* a Ga dangling bond (backed by three N) with added SH near the interface of Si3N4 on the polar faces of GaN, 0.6 Å into the GaN from interface 1, the Ga face, (0001), of GaN against Si3N4: HISS (remark: one site in one model; a lower structure may be missing; the passivant also bonds to other atoms; a nearby site is lower; a lower state of another sort isn't counted; its depth differs with its charge; the same calculation in HSE06 missed its lab check) ε(+2/0) − E_VBM, GaN 1.27 eV